Calculated properties

We ran DFT-r2SCAN on Zr2CN (R-3m) and found that its ρ is 6.88 g/cm³, its ΔE vs. competing phases is 7 meV/atom, its cohesive energy Ec is 7.46 eV/atom and its DOS at EF is 0.25 per eV per atom.
When xenotime YPO4 (I41/amd) is calculated with DFT-r2SCAN, the ρ is 4.25 g/cm³, the ΔE vs. competing phases is -193 meV/atom and the cohesive energy Ec is 6.43 eV/atom. When it is measured, the density is 4.307 g/cm³ (xenotime, 298 K).
When tetragonal NbVO4 (I4_1md) is calculated with r2SCAN+U, the ρ is 5.19 g/cm³ and the ΔE vs. competing phases is 5 meV/atom.
When orthorhombic RbKZn3Te4 (Ima2) is calculated with r2SCAN+rVV10, the ρ is 4.86 g/cm³, the ΔE vs. competing phases is 11 meV/atom and the cohesive energy Ec is 2.67 eV/atom.